Computed values

Task: estimate the DFT-LDA result for Ta on the Ga site (TaGa) in B1 gallium mononitride (1/27 substitution) (remark: doubtful: it includes the strain energy of another functional's geometry).
Answer: ΔE_sub -0.93 eV

Task: estimate the r²SCAN result for Sn on the Al site (SnAl) in Al3 Ir2 Ni1 Ti3 in P-62m, hexagonal (1/9 substitution).
Answer: ΔE_sub 0.71 eV

Task: estimate the PET-MAD-S 1.6 (machine-learned potential) result for Ra on the K site (RaK) in KTaO3 (potassium metatantalate) in Pm-3m, cubic (1/8 substitution).
Answer: ΔE_sub -1.28 eV

Task: estimate the optB88-vdW result for Pt on the Ir site (PtIr) in Al3 Ir1 in P42/mnm, tetragonal (1/8 substitution) (remark: doubtful: it includes the strain energy of another functional's geometry).
Answer: ΔE_sub 0.51 eV